crystal & symmetry & system & method & remark & mean atomic volume [Å^3/atom] \\
\hline
KLaPbF$_{6}$ & P3, no. 143 & - & PBEsol+D3(BJ) & doubtful & 15.0 \\
NbTa$_{2}$Ge$_{2}$Si$_{4}$ & C222, no. 21 & - & r2SCAN+SOC & - & 15.0 \\
In$_{6}$As$_{5}$N & P31m, no. 157 & -1% isotropic strain within the (10$\bar{1}$0) plane & r2SCAN+D4 & - & 25.3 \\
SnGe$_{7}$As$_{8}$Se$_{8}$ & P2, no. 3 & - & r2SCAN+D3(BJ) & - & 26.2 \\